Simulation summary

MoCp(CO)2(NO) adsorbed on Mo(110) precovered with 4.6 NH per nm², 1.75 nm² cell by rev-vdW-DF2 (remark: this method missed its lab check on clean surfaces; an adsorbed state may be short-lived; it may split as it lands) → change in adsorption energy from the clean surface (positive if weaker) 0.76 eV
trigonal ditungsten carbide in P3̄1m, substitutional gallium on the tungsten site by r²SCAN (remark: not checked against measurements) → solution energy (against bulk Ga and bulk W) 1.62 eV
bare anatase TiO2(101), F atom (bonded to Si, and to Ti of the surface; one of 2 alike) of intact adsorbed SiF4, coverage 0.86 per nm² by HSE06 ΔSCF on r²SCAN+rVV10 geometries (remark: its lab check passed, but had no case like this; at best metastable, as a reacted form is lower) → core-level F 1s binding energy (from the vacuum level of the adsorbate-free surface, calibrated to one measured line) 691.37 eV
amorphous Ga-Zn-O with Ga:Zn = 5:1, O atom (bonded to 3 Ga at 1.83 to 2.05 Å), defect-free, quenched sample 3 by r²SCAN with semicore states (remark: such values missed their lab check; a learned potential made the glass) → quadrupole coupling C_Q of ¹⁷O 4.53 MHz
C₆H₆* → CHCHCHCHCHCH* on Ir(100) by r²SCAN+rVV10//rev-vdW-DF2 (remark: not checked against measurements) → reaction energy (each species adsorbed separately) 0.19 eV
4H-silicon carbide in P6₃mc, gallium–chlorine complex (Ga_{Si}–Cl_{C}), 4H polytype, charge +1, spin 1/2, on the hexagonal site of C and the hexagonal site of Si, about Cs symmetry, nucleus: Si with 4 C at 1.87 to 1.90 Å, 3.15 Å from the atom with the most spin, mean of 2 alike by HSE06 (remark: the isotropic part lacks core polarization) → principal ²⁹Si hyperfine value (smallest in size) -21.1 MHz, principal ²⁹Si hyperfine value (middle in size) -21.3 MHz, principal ²⁹Si hyperfine value (largest in size) -25.4 MHz
polar orthorhombic HfO₂ (space group Pca2_1) with 6.25% of the cations replaced by La and 3.12% of the anions replaced by H, stress-free, one quasi-random Hf30La2O62H2 cell by LDA → mean static permittivity (at fixed strain) 21.4, static permittivity along the long axis a (at fixed strain) 19.2, static permittivity along b (at fixed strain) 23.2, static permittivity along the polar axis c (at fixed strain) 21.9
cubic magnesium zinc selenide MgZn₃Se₄ in P4̄3m, substitutional phosphorus on the selenium site, an ordered alloy by DD-RSH-CAM (remark: a further charge may be stable; this method missed its lab check) → lowest stable charge -1 e